pyrite-type RuSe₂(100) on top of cubic MgAl₂O₄(100) by r2SCAN+rVV10 -> shortest distance across 2.12 Å
hexagonal SrIn₂P₂(0001) on top of SiO₂(001) [P4₁2₁2] by r2SCAN+rVV10 -> shortest distance across 2.05 Å, interface dipole -2.86 eV
P41212 Ti5Si4(100) on P21/c BaO2H2(011) by r2SCAN+rVV10 -> shortest distance across 1.94 Å, interface dipole 2.07 eV
Fm-3m Ag(110) on P21/m Bi2In4S9(101), fit 4 by r2SCAN+rVV10 -> shortest distance across 2.49 Å, interface dipole 0.444 eV